Tl2Hg3S4 (space group C2/c) was studied in r2SCAN+rVV10, where its bulk modulus B equals 28 GPa.

SiICl2 (space group C2/m) was studied in r2SCAN+D4, where its crystal density equals 2.64 g/cm³ and its energy relative to competing phases equals 39 meV per atom.